DFT results

When monoclinic Ba₂CoTeO₆ (#12) is calculated with hybrid DFT (HSE06), the theoretical density is 6.65 g/cm3 and the decomposition energy ΔE_d (compound minus competing phases) is -41 meV per atom.
When trigonal MoAlSi (#153) is calculated with DFT (r2SCAN), the theoretical density is 5.90 g/cm3, the decomposition energy ΔE_d (compound minus competing phases) is 17 meV per atom, the cohesive energy per atom is 5.03 eV atom⁻¹ and the DOS at the Fermi level is 0.54 per eV per atom.
We ran DFT (r2SCAN) on orthorhombic Mg₆Rh₅ (#71) and found that its theoretical density is 6.24 g/cm3, its decomposition energy ΔE_d (compound minus competing phases) is 48 meV per atom, its cohesive energy per atom is 3.82 eV atom⁻¹ and its DOS at the Fermi level is 0.46 per eV per atom.
When orthorhombic LiSc₄Ge₄ (#62) is calculated with DFT (r2SCAN), the theoretical density is 4.66 g/cm3, the decomposition energy ΔE_d (compound minus competing phases) is -13 meV per atom, the cohesive energy per atom is 4.55 eV atom⁻¹ and the DOS at the Fermi level is 0.44 per eV per atom.